Calculated properties

Calculations on Rh5Hf (Cmmm) (in the unit cell of TiRh5) with LDA yield a density of states within about 0.2 eV of the Fermi level of 1.079 states/eV per atom.

With vdW-DF-cx, we obtain for Ru3Se4 (R-3m) a density of states within about 0.2 eV of the Fermi level of 1.159 states/eV per atom.

Calculations on CrMo2NbN4 (P3m1) with v2-sregTM yield a density of states within about 0.2 eV of the Fermi level of 0.549 states/eV per atom.

Calculations on Sn2Hg2SeTe3 (R-3m) (on the lattice of Pb2Hg2SeTe3) with BEEF-vdW yield a density of states within about 0.2 eV of the Fermi level of 0.362 states/eV per atom.

Calculations on AlRu3Ni4 (Pmmm) with WC yield a density of states within about 0.2 eV of the Fermi level of 1.187 states/eV per atom.

Calculations on Pd7Cd (Fm-3m) with HSE06 (remark: doubtful) yield a density of states within about 0.2 eV of the Fermi level of 1.114 states/eV per atom.

Calculations on V3S2Se4 (P3m1) with LDA yield a density of states within about 0.2 eV of the Fermi level of 0.761 states/eV per atom, a spin polarisation near the Fermi level of -14.54 % and a largest spin moment on one atom of 0.554 μB.

Calculations on TiSrH4 (R-3m) (P = 2 GPa) with vdW-DF3-opt2 yield a density of states within about 0.2 eV of the Fermi level of 0.353 states/eV per atom.

With PBEsol, we obtain for Al2PtCo3Ir2 (Pmmm) ((001)-plane biaxial strain: -0.5%) a density of states within about 0.2 eV of the Fermi level of 1.172 states/eV per atom, a spin polarisation near the Fermi level of -28.36 %, a largest spin moment on one atom of 1.512 μB, an energy relative to the unstrained cell of 0.451 meV/atom and a mean in-plane stress, positive in tension of -1.295 GPa.

With HSE06, we obtain for ZnCu2Ag6 (Fmmm) a density of states within about 0.2 eV of the Fermi level of 0.243 states/eV per atom.

Calculations on NbGeO4 (Cmmm) with PBEsol yield a density of states within about 0.2 eV of the Fermi level of 0.261 states/eV per atom.

Calculations on PbSn2CdTe4 (Pmm2) (on the lattice of PbSn2ZnTe4) with mBEEF yield a density of states within about 0.2 eV of the Fermi level of 0.095 states/eV per atom.

Calculations on Ni3Pt3Co (Imm2) (in the unit cell of CoAu3Ni3) with HSE06 yield a density of states within about 0.2 eV of the Fermi level of 0.328 states/eV per atom, a spin polarisation near the Fermi level of -26.53 % and a largest spin moment on one atom of 2.401 μB.

With HSE06, we obtain for Pb4La5 (C2/m) a density of states within about 0.2 eV of the Fermi level of 0.541 states/eV per atom.

With LDA, we obtain for Sc4Ag2CuAl (R-3m) a density of states within about 0.2 eV of the Fermi level of 0.862 states/eV per atom.

Calculations on In5AgNi3 (I-4m2) (in the unit cell of Au3AgIn5) with r²SCAN yield a density of states within about 0.2 eV of the Fermi level of 0.593 states/eV per atom.